Calculated properties

| Compound | Symmetry | System | Method | Result |
|---|---|---|---|---|
| Ag2CuIn | P4/mmm | - | r²SCAN | B_0 99 GPa |
| Cd2HgZnSe4 | Cm | +1.6% biaxial strain in the (001) plane | GGA-PBEsol | lowest q = 0 optical phonon frequency ν_opt (minus sign if imaginary) 27.21 1/cm |